DFT results

compound	space group	theory	E_f [eV per atom]
InSbS₂	No. 10	DFT-PBEsol	-0.34